gas-phase dissociation Htfac → tfac + H, parent molecule: trifluoroacetylacetone (enol), tfac: the neutral radical of the trifluoroacetylacetonato ligand by B2GP-PLYP-D3(BJ)//ωB97X-D3(BJ) (remark: not checked against measurements) => bond strength (BDE, 0 K) 4.10 eV
unimolecular gas-phase decomposition of HfCl4(PH3) to HfCl4 + PH3 by PBE0-D3(BJ)//ωB97X-D3(BJ) (remark: not checked against measurements) => bond strength (BDE, 0 K) 0.45 eV